DFT results

rev-vdW-DF2 gives BaAg2Ge2 [I4/mmm] (remark: without LO-TO splitting) a highest zone-center phonon frequency of 178 cm-1.